Simulation summary

We ran RPBE on cubic GaSb (No. 216) (in shear on (111) along [-1-12], other stresses relaxed) and found that its true shear stress at a shear strain of 21% is 4.85 GPa, its true shear stress at a shear strain of 24.5% is 5.15 GPa, its true shear stress at a shear strain of 26.2% is 5.18 GPa, its true shear stress at a shear strain of 28% is 5.15 GPa and its true shear stress at a shear strain of 31.5% is 4.64 GPa.
We ran GGA-PBEsol on cubic BAs (No. 216) (in shear on (110) along [1-10], other stresses relaxed) and found that its true shear stress at a shear strain of 1.4% is 1.45 GPa, its true shear stress at a shear strain of 3.5% is 3.60 GPa, its true shear stress at a shear strain of 7% is 7.13 GPa, its true shear stress at a shear strain of 10.5% is 10.4 GPa, its true shear stress at a shear strain of 14% is 13.3 GPa and its true shear stress at a shear strain of 17.5% is 15.7 GPa.
We ran optB88-vdW on P (Cmce) (black-phosphorus-type structure, axes a < c < b, in shear on (010) along [101], other stresses relaxed) and found that its true shear stress at a shear strain of 1.4% is 0.06 GPa, its true shear stress at a shear strain of 3.5% is 0.15 GPa, its true shear stress at a shear strain of 7% is 0.35 GPa, its true shear stress at a shear strain of 10.5% is 0.52 GPa, its true shear stress at a shear strain of 12.2% is 0.56 GPa and its true shear stress at a shear strain of 14% is 0.57 GPa.
We ran r²SCAN on Ti2AlN (P63/mmc) (MAX-phase structure, in shear on (0001) along [1-100], other stresses relaxed) and found that its true shear stress at a shear strain of 1.4% is 1.94 GPa, its true shear stress at a shear strain of 3.5% is 4.77 GPa, its true shear stress at a shear strain of 7% is 9.03 GPa, its true shear stress at a shear strain of 10.5% is 12.1 GPa, its true shear stress at a shear strain of 12.2% is 12.7 GPa and its true shear stress at a shear strain of 12.7% is 12.7 GPa.